First-principles data

## GaBP<sub>2</sub> in P-3m1, #164, at the lattice parameters of AlBP<sub>2</sub>
r²SCAN+rVV10 results
average distance from each atom to its closest neighbor: 2.169 Å
average nearest-neighbor distance at the 6-coordinate Ga site: 2.483 Å